Calculated properties

compound; case; theory; remark; result
the aqueous cleavage of the Si-O bond of SiF3-OZr(OH)3 (a cluster model of a silicate of Zr) by water; 3 further explicit waters, in pure water, an alternative to the lowest path found, associative path; ωB97M-V/C-PCM//B3LYP-D4; "this method missed its lab check; the metal has fewer neighbors than in many solids, so may react far more easily than its film; the metal may hold too few waters; forms with a further bridge, which can be much lower, were left out"; Gibbs energy barrier at 25 °C (largest rise from the reactants or any minimum reached first) 46.9 kJ/mol
hydroxylated anatase TiO2(001), with 4.7 terminal OH per nm²; "O atom (in C6H15O3Ti; bonded to C and Ti, and to Ti of the surface) of the adsorbed product of the step O-H* + Ti(OEt)4 → O-Ti(OEt)3* + EtOH, coverage 0.78 per nm²"; PBEsol ΔSCF on r2SCAN+rVV10 geometries; "its lab check passed, but had no case like this; the real surface's full reconstruction is left out; the product may have lower forms"; "core-level O 1s binding energy (from the vacuum level of the adsorbate-free surface, calibrated to one measured line) 537.05 eV; core-level O 1s binding-energy shift (relative to the substrate's own line) 1.36 eV"